First-principles data

crystal & space group & method & remark & calculated band gap [eV] & lab value \\
\hline
LaMn2Si2C & P4/mmm & DFT (r2SCAN) & - & 0.00 & - \\
Cl$_{5}$ErLiRb & C2/c & r²SCAN+rVV10 & 4f levels left out & 5.53 & - \\
Cs2SeCl2F4 & I4/mmm & hybrid DFT (HSE06) & - & 3.48 & - \\
MoO$_{4}$Zr & I4$_{1}$/amd & hybrid DFT (HSE06) & - & 3.02 & - \\
O$_{5}$PaPbV & C2/c & hybrid DFT (HSE06) & - & 2.05 & - \\
HfO$_{8}$P$_{2}$Sr & P-3 & hybrid DFT (HSE06) & - & 6.38 & - \\
Na$_{4}$Se$_{5}$Si$_{2}$ & P-1 & DFT (r2SCAN) & - & 3.15 & - \\
ThCoAs & P-3m1 & hybrid DFT (HSE06) & - & 0.00 & - \\
RbAlBr4 & Pnma & r²SCAN+rVV10 & - & 4.92 & - \\
GaO$_{3}$Si & P-31m & GW (G0W0@r²SCAN) & - & 6.63 & - \\
HfRh$_{3}$Si$_{2}$ & C2/m & DFT (r2SCAN) & - & 0.00 & - \\
IMgSbSr & R-3m & hybrid DFT (HSE06) & - & 2.03 & - \\
Ag$_{3}$F$_{6}$I$_{2}$Ir & C2/m & hybrid DFT (HSE06) & - & 0.34 & - \\
Mo$_{3}$S$_{4}$Te$_{2}$ & P3m1 & hybrid DFT (HSE06) & - & 0.00 & - \\
Na2MgCdCl6 & R3 & DFT (r2SCAN) & - & 4.47 & - \\
C$_{3}$HAg$_{2}$N$_{3}$O$_{3}$ & C2/c & r²SCAN+rVV10 & - & 2.71 & - \\
AgGaGe2O6 & C2/c & hybrid DFT (HSE06) & - & 2.75 & - \\
Hf$_{3}$Lu$_{4}$O$_{12}$ & P-1 & GW (G0W0@r²SCAN) & - & 6.75 & - \\
La$_{2}$Na$_{3}$S$_{6}$Sm & C2/m & hybrid DFT (HSE06) & 4f levels left out & 3.25 & - \\
CoAs$_{2}$ (cobalt diarsenide) & Pbca & hybrid DFT (HSE06) & - & 0.95 & CoAs2 (P21/c): band gap = 0.35 eV (thermal gap, approximate) \\
Ce$_{6}$O$_{12}$W & R-3 & r²SCAN+U & - & 0.00 & - \\
Ba$_{3}$GeI$_{2}$ & Fddd & r²SCAN+rVV10 & - & 0.29 & - \\
C$_{6}$H$_{6}$NNaO$_{3}$S & P2$_{1}$/c & hybrid DFT (HSE06) & - & 4.13 & - \\
LiUN2 & I41/amd & hybrid DFT (HSE06) & - & 2.20 & - \\
Fe$_{2}$TiO$_{4}$ (ferrous orthotitanate) & C2/c & hybrid DFT (HSE06) & - & 1.84 & Fe2TiO4 (Fd-3m): band gap = 2.2 eV \\
Bi$_{3}$S$_{6}$Sc & R-3 & hybrid DFT (HSE06) & - & 2.35 & - \\
I$_{7}$Ta$_{3}$ & Cmce & hybrid DFT (HSE06) & - & 1.26 & - \\
La$_{3}$Te$_{5}$ & P6$_{3}$/mcm & hybrid DFT (HSE06) & - & 0.00 & - \\
Li4PdP2S8 & P-1 & hybrid DFT (HSE06) & - & 2.73 & - \\
Cl$_{7}$FeTe & P1 & hybrid DFT (HSE06) & - & 3.29 & - \\
Ca3ScRhO6 & R-3c & hybrid DFT (HSE06) & - & 4.26 & - \\
Au$_{3}$Cs$_{2}$RbSb$_{2}$ & R-3m & hybrid DFT (HSE06) & - & 1.71 & - \\